Calculated properties

r2SCAN+rVV10 gives LaHBr (R-3m) a magnetic moment per atom of 0.00 Bohr magnetons per atom.
r2SCAN+rVV10 predicts that the Eu-Zn-Bi compound EuZnBi2 (I4/mmm) has a magnetic moment per atom of 0.00 Bohr magnetons per atom.
r2SCANh predicts that V3F8 (vanadium fluoride) (C2/m) has a magnetic moment per atom of 0.64 Bohr magnetons per atom.
PBE gives Ta8Os3B6 (Cmmm) a magnetic moment per atom of 0.00 Bohr magnetons per atom.
r2SCAN predicts that Sr5IrPbGe (strontium iridium lead germanide) (Fmmm) has a magnetic moment per atom of 0.00 Bohr magnetons per atom.
PBEsol gives NaCu3S2 (sodium copper sulfide) (P-42m) a magnetic moment per atom of 0.00 Bohr magnetons per atom.
PBE gives BiSCl (Pnma) a magnetic moment per atom of 0.00 Bohr magnetons per atom.
PBE gives Sm2SiO4Te (P4/nbm) (remark: 4f moments left out) a magnetic moment per atom of 0.00 Bohr magnetons per atom.
PBEsol gives PdRhO4 (palladium rhodium oxide) (Pmmm) a magnetic moment per atom of 0.00 Bohr magnetons per atom.
HSE06 gives Sr3Al2N4 (strontium aluminum nitride) (Pnna) a magnetic moment per atom of 0.00 Bohr magnetons per atom.
r2SCAN gives FeGeSb2 (I-42d) a magnetic moment per atom of 0.00 Bohr magnetons per atom.
r2SCAN predicts that K2HfIrO6 (potassium hafnium iridium oxide) (Fmmm) has a magnetic moment per atom of 0.00 Bohr magnetons per atom.
PBE predicts that Mn3PtN antiperovskite has a magnetic moment per atom of 0.00 Bohr magnetons per atom.
r2SCAN predicts that ScTiC2 (scandium titanium carbide) (P63/mmc) has a magnetic moment per atom of 0.00 Bohr magnetons per atom.
r2SCAN gives Cs2VMnH6 (Fm-3m) a magnetic moment per atom of 0.80 Bohr magnetons per atom.
LDA gives SrPd5Si3 (strontium palladium silicide) (Cmcm) a magnetic moment per atom of 0.00 Bohr magnetons per atom.